Simulation summary

At the DFT-PBE level, AlB2-type yttrium diboride (remark: without LO-TO splitting) shows a highest Γ-point phonon frequency of 597 cm^-1.
At the DFT-PBEsol level, In₃P₂As (space group I4̄m2, No. 119) (remark: without LO-TO splitting) shows a highest Γ-point phonon frequency of 315 cm^-1.